Computed values

At the r2SCAN+U level, trigonal MoO₆SbSr (P3̄1c, No. 163) shows a density of states effective mass for electrons of 9.7 m₀, an effective density of states in the conduction band at room temperature of 7.6e+20 per cm³, a spacing of the two lowest conduction bands in the spin channel of the CBM of 0.00 eV, a m_h* of 5.4 m₀, an effective hole mass for density of states calculations of 8.5 m₀ and a N_v at room temperature of 6.2e+20 per cm³.
At the r2SCAN+rVV10 level, triclinic C₂₀H₁₄Br₄N₆O₆ (P1̄, No. 2) shows a density of states effective mass for electrons of 11 m₀, an effective density of states in the conduction band at room temperature of 9.5e+20 per cm³, a splitting between the lowest and second-lowest conduction bands of 0.32 eV, a m_h* of 15 m₀, an effective hole mass for density of states calculations of 9.5 m₀ and a N_v at room temperature of 7.3e+20 per cm³.
At the r2SCAN+rVV10 level, rhombohedral Ag₂Cl₆Pt (R3̄, No. 148) shows a density of states effective mass for electrons of 5.5 m₀, an effective density of states in the conduction band at room temperature of 3.2e+20 per cm³, a splitting between the lowest and second-lowest conduction bands of 0.21 eV, a m_h* of 4.1 m₀, an effective hole mass for density of states calculations of 11 m₀ and a N_v at room temperature of 9.5e+20 per cm³.
According to r2SCAN+rVV10, triclinic C₄H₈Cl₃MoO₂ (P1̄, No. 2) has a density of states effective mass for electrons of 17 m₀, an effective density of states in the conduction band at room temperature of 1.7e+21 per cm³, a spacing of the two lowest conduction bands in the spin channel of the CBM of 0.01 eV, an effective hole mass for density of states calculations of 24 m₀, a N_v at room temperature of 3e+21 per cm³ and an energy separation to the next valence band of the same spin of 0.00 eV.
According to r2SCAN+rVV10, tetragonal RbS₂ (I4̄2d, No. 122) has a density of states effective mass for electrons of 4.0 m₀, an effective density of states in the conduction band at room temperature of 2e+20 per cm³, a splitting between the lowest and second-lowest conduction bands of 0.23 eV, a m_h* of 5.8 m₀, an effective hole mass for density of states calculations of 11 m₀ and a N_v at room temperature of 9.1e+20 per cm³.
At the r2SCAN meta-GGA level, orthorhombic Cl₂F₂HgK₂ (Pbam, No. 55) shows a density of states effective mass for electrons of 0.62 m₀, an effective density of states in the conduction band at room temperature of 1.2e+19 per cm³, a splitting between the lowest and second-lowest conduction bands of 0.31 eV, a m_h* of 1.8 m₀, an effective hole mass for density of states calculations of 5.2 m₀ and a N_v at room temperature of 3e+20 per cm³.
At the r2SCAN meta-GGA level, AcAlMoO6 (P312) shows a density of states effective mass for electrons of 1.4 m₀, an effective density of states in the conduction band at room temperature of 4.2e+19 per cm³, a splitting between the lowest and second-lowest conduction bands of 0.60 eV, a m_h* of 2.0 m₀, an effective hole mass for density of states calculations of 2.0 m₀ and a N_v at room temperature of 7e+19 per cm³.
At the r2SCAN+rVV10 level, PuOCl4 (I4/m) shows a density of states effective mass for electrons of 7.4 m₀, an effective density of states in the conduction band at room temperature of 5e+20 per cm³, a spacing of the two lowest conduction bands in the spin channel of the CBM of 0.00 eV, a m_h* of 11 m₀, an effective hole mass for density of states calculations of 11 m₀ and a N_v at room temperature of 9e+20 per cm³.
According to r2SCAN+U, monoclinic F₈MnPd₂ (C2/c, No. 15) has a density of states effective mass for electrons of 5.0 m₀, an effective density of states in the conduction band at room temperature of 2.8e+20 per cm³, a spacing of the two lowest conduction bands in the spin channel of the CBM of 0.00 eV, a m_h* of 3.8 m₀, an effective hole mass for density of states calculations of 5.1 m₀ and a N_v at room temperature of 2.9e+20 per cm³.
According to r2SCAN+rVV10, monoclinic Cl₁₁Hg₅K (C2/m, No. 12) has a density of states effective mass for electrons of 0.51 m₀, an effective density of states in the conduction band at room temperature of 9.2e+18 per cm³, a splitting between the lowest and second-lowest conduction bands of 1.01 eV, a m_h* of 3.9 m₀, an effective hole mass for density of states calculations of 8.2 m₀ and a N_v at room temperature of 5.9e+20 per cm³.
According to r2SCAN+rVV10, monoclinic Ba₂MgS₆U (P2₁/c, No. 14) has a density of states effective mass for electrons of 37 m₀, an effective density of states in the conduction band at room temperature of 5.5e+21 per cm³, a splitting between the lowest and second-lowest conduction bands of 0.00 eV, a m_h* of 2.3 m₀, an effective hole mass for density of states calculations of 5.6 m₀ and a N_v at room temperature of 3.3e+20 per cm³.
At the r2SCAN+U+rVV10 level, trigonal Br₆CrKV (P3̄1c, No. 163) shows a density of states effective mass for electrons of 9.4 m₀, an effective density of states in the conduction band at room temperature of 7.2e+20 per cm³, a spacing of the two lowest conduction bands in the spin channel of the CBM of 0.00 eV, an opposite-spin CB edge relative to the overall CB minimum of 1.64 eV, a m_h* of 33 m₀ and an effective hole mass for density of states calculations of 15 m₀.
According to r2SCAN+rVV10, monoclinic BiS₃Sc (P2₁/m, No. 11) has a density of states effective mass for electrons of 0.98 m₀, an effective density of states in the conduction band at room temperature of 2.4e+19 per cm³, a splitting between the lowest and second-lowest conduction bands of 0.65 eV, a m_h* of 0.69 m₀, an effective hole mass for density of states calculations of 1.2 m₀ and a N_v at room temperature of 3.2e+19 per cm³.
According to r2SCAN+U, monoclinic Co₂CuLi₂O₆ (C2/m, No. 12) has a density of states effective mass for electrons of 15 m₀, an effective density of states in the conduction band at room temperature of 1.5e+21 per cm³, a spacing of the two lowest conduction bands in the spin channel of the CBM of 0.34 eV, a m_h* of 6.4 m₀, an effective hole mass for density of states calculations of 7.8 m₀ and a N_v at room temperature of 5.5e+20 per cm³.
At the r2SCAN+U level, tetragonal Ce₄O₁₀W (I4/m, No. 87) shows a density of states effective mass for electrons of 23 m₀, an effective density of states in the conduction band at room temperature of 2.9e+21 per cm³, a spacing of the two lowest conduction bands in the spin channel of the CBM of 0.00 eV, an opposite-spin CB edge relative to the overall CB minimum of 0.03 eV, a m_h* of 6.7 m₀ and an effective hole mass for density of states calculations of 6.6 m₀.
At the r2SCAN+U level, trigonal Cr₂NbO₉Sr₃ (P3̄m1, No. 164) shows a density of states effective mass for electrons of 8.0 m₀, an effective density of states in the conduction band at room temperature of 5.7e+20 per cm³, a spacing of the two lowest conduction bands in the spin channel of the CBM of 2.16 eV, a m_h* of 5.9 m₀, an effective hole mass for density of states calculations of 5.4 m₀ and a N_v at room temperature of 3.2e+20 per cm³.
At the r2SCAN+rVV10 level, triclinic C₆H₁₂CuN₆O₁₀ (P1̄, No. 2) shows a density of states effective mass for electrons of 14 m₀, an effective density of states in the conduction band at room temperature of 1.3e+21 per cm³, a spacing of the two lowest conduction bands in the spin channel of the CBM of 2.05 eV, an opposite-spin CB edge relative to the overall CB minimum of 2.08 eV, a m_h* of 30 m₀ and an effective hole mass for density of states calculations of 12 m₀.
At the r2SCAN meta-GGA level, orthorhombic Ca₂MoN₄Zn (Pmn2₁, No. 31) shows a density of states effective mass for electrons of 4.3 m₀, an effective density of states in the conduction band at room temperature of 2.3e+20 per cm³, a splitting between the lowest and second-lowest conduction bands of 0.26 eV, a m_h* of 4.4 m₀, an effective hole mass for density of states calculations of 6.6 m₀ and a N_v at room temperature of 4.3e+20 per cm³.
At the r2SCAN+rVV10 level, triclinic C₉H₁₁BO₄ (P1̄, No. 2) shows a density of states effective mass for electrons of 5.5 m₀, an effective density of states in the conduction band at room temperature of 3.2e+20 per cm³, a splitting between the lowest and second-lowest conduction bands of 0.00 eV, a m_h* of 8.9 m₀, an effective hole mass for density of states calculations of 11 m₀ and a N_v at room temperature of 9.4e+20 per cm³.
At the r2SCAN meta-GGA level, RbTiO(AsO4) (Pna21) shows a density of states effective mass for electrons of 5.9 m₀, an effective density of states in the conduction band at room temperature of 3.6e+20 per cm³, a splitting between the lowest and second-lowest conduction bands of 0.00 eV, a m_h* of 5.6 m₀, an effective hole mass for density of states calculations of 6.1 m₀ and a N_v at room temperature of 3.7e+20 per cm³.
At the r2SCAN meta-GGA level, rhombohedral BrF₆Rb (R3̄, No. 148) shows a density of states effective mass for electrons of 17 m₀, an effective density of states in the conduction band at room temperature of 1.8e+21 per cm³, a splitting between the lowest and second-lowest conduction bands of 0.00 eV, a m_h* of 13 m₀, an effective hole mass for density of states calculations of 17 m₀ and a N_v at room temperature of 1.7e+21 per cm³.
According to r2SCAN+rVV10, monoclinic Bi₂K₃PuS₆ (C2/m, No. 12) has a density of states effective mass for electrons of 9.4 m₀, an effective density of states in the conduction band at room temperature of 7.3e+20 per cm³, a spacing of the two lowest conduction bands in the spin channel of the CBM of 0.00 eV, an effective hole mass for density of states calculations of 21 m₀, a N_v at room temperature of 2.3e+21 per cm³ and an energy separation to the next valence band of the same spin of 0.20 eV.
At the r2SCAN+rVV10 level, monoclinic BFSe (C2/m, No. 12) shows a density of states effective mass for electrons of 1.2 m₀, an effective density of states in the conduction band at room temperature of 3.2e+19 per cm³, a splitting between the lowest and second-lowest conduction bands of 2.68 eV, a m_h* of 0.46 m₀, an effective hole mass for density of states calculations of 1.7 m₀ and a N_v at room temperature of 5.6e+19 per cm³.
At the r2SCAN meta-GGA level, BaAl2SiS6 (P1) shows a density of states effective mass for electrons of 0.46 m₀, an effective density of states in the conduction band at room temperature of 7.8e+18 per cm³, a splitting between the lowest and second-lowest conduction bands of 0.82 eV, a m_h* of 2.3 m₀, an effective hole mass for density of states calculations of 3.8 m₀ and a N_v at room temperature of 1.9e+20 per cm³.
At the r2SCAN+rVV10 level, HgGaCl4 (P-1) shows a density of states effective mass for electrons of 2.2 m₀, an effective density of states in the conduction band at room temperature of 8.1e+19 per cm³, a splitting between the lowest and second-lowest conduction bands of 1.42 eV, a m_h* of 2.3 m₀, an effective hole mass for density of states calculations of 4.1 m₀ and a N_v at room temperature of 2.1e+20 per cm³.
At the r2SCAN+U level, trigonal Cl₆CsNaU (P3̄1c, No. 163) shows a density of states effective mass for electrons of 18 m₀, an effective density of states in the conduction band at room temperature of 1.9e+21 per cm³, a spacing of the two lowest conduction bands in the spin channel of the CBM of 0.00 eV, an opposite-spin CB edge relative to the overall CB minimum of 0.91 eV, an effective hole mass for density of states calculations of 17 m₀ and a N_v at room temperature of 1.7e+21 per cm³.
At the r2SCAN+U level, tetragonal Li₂MnO₄Sn (I4̄m2, No. 119) shows a density of states effective mass for electrons of 0.40 m₀, an effective density of states in the conduction band at room temperature of 6.3e+18 per cm³, a spacing of the two lowest conduction bands in the spin channel of the CBM of 3.25 eV, a m_h* of 4.3 m₀, an effective hole mass for density of states calculations of 5.8 m₀ and a N_v at room temperature of 3.5e+20 per cm³.
At the r2SCAN meta-GGA level, BaAlIO6 (P312) shows a density of states effective mass for electrons of 0.66 m₀, an effective density of states in the conduction band at room temperature of 1.3e+19 per cm³, a splitting between the lowest and second-lowest conduction bands of 3.49 eV, a m_h* of 5.5 m₀, an effective hole mass for density of states calculations of 15 m₀ and a N_v at room temperature of 1.5e+21 per cm³.
According to r2SCAN+rVV10, triclinic C₁₃H₇Cl₂N₂O₂ (P1̄, No. 2) has a density of states effective mass for electrons of 11 m₀, an effective density of states in the conduction band at room temperature of 8.6e+20 per cm³, a spacing of the two lowest conduction bands in the spin channel of the CBM of 1.54 eV, a m_h* of 26 m₀, an effective hole mass for density of states calculations of 13 m₀ and a N_v at room temperature of 1.1e+21 per cm³.
According to r2SCAN meta-GGA, rhombohedral F₁₂K₂RbRh₃ (R3̄m, No. 166) has a density of states effective mass for electrons of 14 m₀, an effective density of states in the conduction band at room temperature of 1.3e+21 per cm³, a splitting between the lowest and second-lowest conduction bands of 0.00 eV, a m_h* of 14 m₀, an effective hole mass for density of states calculations of 12 m₀ and a N_v at room temperature of 1e+21 per cm³.
At the r2SCAN meta-GGA level, monoclinic CdO₄Rb₂Zn₂ (C2/m, No. 12) shows a density of states effective mass for electrons of 0.34 m₀, an effective density of states in the conduction band at room temperature of 5e+18 per cm³, a splitting between the lowest and second-lowest conduction bands of 2.78 eV, a m_h* of 2.1 m₀, an effective hole mass for density of states calculations of 6.2 m₀ and a N_v at room temperature of 3.9e+20 per cm³.
At the r2SCAN+U level, RbCa2CeCl8 (P2/m) shows a density of states effective mass for electrons of 20 m₀, an effective density of states in the conduction band at room temperature of 2.2e+21 per cm³, a spacing of the two lowest conduction bands in the spin channel of the CBM of 0.00 eV, an opposite-spin CB edge relative to the overall CB minimum of 0.85 eV, an effective hole mass for density of states calculations of 21 m₀ and a N_v at room temperature of 2.5e+21 per cm³.